First-principles data

According to HSE06 on r2SCAN geometries, an O atom (bonded to 2 In and 1 Ga; 2.80 Å from the defect) at an O vacancy (charge 0; the missing O was bonded to 3 In and 1 Ga; nearest metals In at 1.5 Å, Ga at 1.8 Å, In at 2.6 Å, In at 2.7 Å and Ga at 3.2 Å) in InGaZnO4 (amorphous, low density, 5.53 g/cm³) (remark: such values missed their lab check; a learned potential made the glass; includes a lasting rearrangement of the glass) has an electric quadrupole coupling constant C_Q of the O-17 nucleus of 6.81 MHz.